crystal  space group  case  theory  remark  conduction band minimum below the vacuum level [eV]  experiment
cuprite (Cu2O)  -  (221) surface plane, top layer half a layer of Cu, then O, from the bulk band edges  DFT (r2SCAN)  -  4.12  Cu2O (cuprite, Pn-3m): electron affinity 3.1 eV (300 K, approximate value)
HoCuS2  Pnma, #62  (100) surface plane, top layer CuS, then Ho, from the bulk band edges  DFT (r2SCAN)  4f levels left out  4.28  -
RbCdZrF7  Cmcm, #63  (110) surface plane, top layer half a layer of Rb, then F, from the bulk band edges  DFT (r2SCAN)  -  2.33  -
C40 CrSi2  -  (10-10) surface plane, top layer half a layer of Cr, then 2 Si, from the bulk band edges  DFT (r2SCAN)  -  3.47  -
La3AuSiS7  P63  (10-10) surface, ending in S over S and La, from the bulk band edges  DFT (r2SCAN)  -  3.65  -
Ag2Mo2O7  P-1  (010) surface, ending in O over O and Ag, from the bulk band edges  hybrid DFT (HSE06)  -  4.96  -
C8H8Br2CoN2S2  C2/c, #15  (010) surface plane, top layer 2 Br, then 4 H, from the bulk band edges  hybrid DFT (HSE06)  -  3.99  -
Cu2FeSnSe4  I-42m, #121  (101) surface plane, top layer half a layer of Sn, then Se, from the bulk band edges  DFT (r2SCAN)  -  5.05  -
GaAl3N4  Pm  (010) surface, ending in Al2N2 over GaAlN2, from the bulk band edges  hybrid DFT (HSE06)  -  1.69  -
Gd11Y5O24  C2, #5  (110) surface plane, top layer GdO2, then Y2O2, GdO2, GdO3, 2 Gd and GdO3, from the bulk band edges  hybrid DFT (HSE06)  -  0.53  -
α-Y2Si2O7  -  (001) surface plane, top layer O, then O, O and Si, from the bulk band edges  hybrid DFT (HSE06)  -  1.52  -
TiP2S6  Fdd2  (100) surface, ending in half a plane of S over S, P, 2 S, Ti, half a plane of S and S, from the bulk band edges  hybrid DFT (HSE06)  -  4.77  -
α-VO(SO4)  P4/n  (001) surface, ending in O over 4 O, from the bulk band edges  r²SCAN+U+rVV10  -  5.30  -
Ga8As7P  F-43m  (110) surface, ending in Ga4As3P over Ga4As4, from the bulk band edges  DFT (r2SCAN)  -  4.04  -
NaHoSe2  R-3m, #166  (0001) surface plane, top layer half a layer of Na, then Se, from the bulk band edges  r²SCAN+rVV10  4f levels left out  1.07  -
LaSi2P6  Cmc2_1, #36  (110) surface plane, top layer 2 P, then SiP2, from the bulk band edges  hybrid DFT (HSE06)  -  3.88  -
MgGe(PO4)2  C2/m, #12  (11-2) surface plane, top layer 2 O, then PO2, from the bulk band edges  DFT (r2SCAN)  -  3.92  -
Sr6Bi2AsP  P21/c  (010) surface, ending in 2 Sr over Bi, from the bulk band edges  r²SCAN+rVV10  -  1.54  -
Bi3InSn2Se8  C2/m, #12  (010) surface plane, top layer Bi3InSn2Se8, then Bi3InSn2Se8, from the bulk band edges  r²SCAN+rVV10  -  4.70  -
SrSiO3  P2_12_12_1, #19  (010) surface plane, top layer O, then O, from the bulk band edges  hybrid DFT (HSE06)  -  2.38  -
Cu10Hg3Zn2Sn5S20  C2, #5  (20-1) surface plane, top layer S, then Zn, from the bulk band edges  hybrid DFT (HSE06)  -  5.16  -
Ca3La2Si4  P21/c  (11-1) surface, ending in half a plane of Ca over La, from the bulk band edges  DFT (r2SCAN)  -  2.00  -
YBiO4  P2/c  (010) surface, ending in 2 O over Y, from the bulk band edges  DFT (r2SCAN)  -  6.69  -
CsNO3  P3_1, #144  (10-10) surface plane, top layer O, then O and O, from the bulk band edges  hybrid DFT (HSE06)  -  1.76  -
CaZn7O8  P3m1  (11-20) surface, ending in CaZn3O4 over O, from the bulk band edges  hybrid DFT (HSE06)  -  3.09  -
SrCuAs  P6_3/mmc, #194  (10-11) surface plane, top layer half a layer of Sr, then Cu, from the bulk band edges  hybrid DFT (HSE06)  -  1.72  -
BaRh2(P2O7)2  P-1, #2  (01-1) surface plane, top layer O (out of RhO), then Rh (out of RhO) and O, from the bulk band edges  hybrid DFT (HSE06)  -  3.60  -
LiHSO4  P21/c  (100) surface, ending in H over O and S, from the bulk band edges  r²SCAN+rVV10  -  0.49  -
BiScO3  R3c, #161  (10-10) surface plane, top layer O, then O and BiSc, from the bulk band edges  hybrid DFT (HSE06)  -  2.20  -
ordered InAs0.75P0.25  Pmm2, #25  (100) surface plane, top layer In2As2, then In2AsP, from the bulk band edges  r²SCAN+rVV10  -  4.81  -
ordered Mg0.125Zn0.875O  P3m1, #156  (11-20) surface plane, top layer half a layer of Zn4O4, then MgZn3O4, from the bulk band edges  hybrid DFT (HSE06)  -  4.27  -
La2MgO4  Cmce  (001) surface, ending in half a plane of O over O, from the bulk band edges  DFT (r2SCAN)  -  2.35  -